Computed values

Formula & Space group & Method & Result & observed \\
\hline
MgSiO3 & R3c & PBE & elastic stiffness constant C$_{13}$ 101.2 GPa; elastic stiffness constant C$_{33}$ 360.1 GPa; elastic stiffness constant C$_{44}$ 125.8 GPa; ν (Hill average) 0.237; polycrystalline P-wave velocity 10.17 km/s; transverse acoustic velocity v$_T$ in polycrystalline form 5.972 km/s & MgSiO3 (orthorhombic): Poisson's ratio = 0.216 (single crystal, 298 K, Hill average from single-crystal elastic constants, Brillouin scattering), transverse speed of sound = 4.864 km/s (single crystal, 298 K, Hill average from single-crystal elastic constants, Brillouin scattering); MgSiO3 (perovskite, Pnma): longitudinal speed of sound = 11.04 km/s (298 K, Brillouin scattering) \\
ScZnInO4 & R3m & PBEsol & elastic stiffness constant C$_{13}$ 95.64 GPa; elastic stiffness constant C$_{33}$ 225.4 GPa; elastic stiffness constant C$_{44}$ 52.19 GPa; ν (Hill average) 0.346; polycrystalline P-wave velocity 6.447 km/s; transverse acoustic velocity v$_T$ in polycrystalline form 3.131 km/s & - \\
MgZnSe2 & P3m1 & PBEsol & elastic stiffness constant C$_{13}$ 36.99 GPa; elastic stiffness constant C$_{33}$ 97.44 GPa; elastic stiffness constant C$_{44}$ 15.46 GPa & - \\
trigonal LiSbTe$_2$ & P-3m1, no. 164 & PBE & elastic stiffness constant C$_{13}$ 17.16 GPa; elastic stiffness constant C$_{33}$ 45.29 GPa; elastic stiffness constant C$_{44}$ 19.03 GPa; ν (Hill average) 0.248; polycrystalline P-wave velocity 3.183 km/s; transverse acoustic velocity v$_T$ in polycrystalline form 1.843 km/s & - \\
tetragonal ordered Cd$_{0.8}$Zn$_{0.2}$Se & I-4m2, no. 119 & PBEsol & elastic stiffness constant C$_{13}$ 48.09 GPa; elastic stiffness constant C$_{33}$ 69.12 GPa; elastic stiffness constant C$_{44}$ 23.71 GPa; ν (Hill average) 0.360 & - \\
rhombohedral ordered AlAs$_{0.5}$Sb$_{0.5}$ & R3m, no. 160 & LDA & elastic stiffness constant C$_{13}$ 34.90 GPa; elastic stiffness constant C$_{33}$ 126.8 GPa; elastic stiffness constant C$_{44}$ 30.53 GPa; ν (Hill average) 0.271; empirical Vickers hardness estimate 5.236 GPa; polycrystalline P-wave velocity 5.183 km/s & - \\
rhombohedral BiAgPCl & R3m, no. 160 & PBEsol+D3 & elastic stiffness constant C$_{13}$ 55.47 GPa; elastic stiffness constant C$_{33}$ 72.93 GPa; elastic stiffness constant C$_{44}$ 17.08 GPa; ν (Hill average) 0.378 & - \\
rhombohedral ordered LiTa$_{0.5}$Nb$_{0.5}$O$_3$ & R-3, no. 148 & PBEsol & elastic stiffness constant C$_{13}$ 104.8 GPa; elastic stiffness constant C$_{33}$ 285.2 GPa; elastic stiffness constant C$_{44}$ 111.3 GPa; ν (Hill average) 0.227; polycrystalline P-wave velocity 6.832 km/s; transverse acoustic velocity v$_T$ in polycrystalline form 4.062 km/s & - \\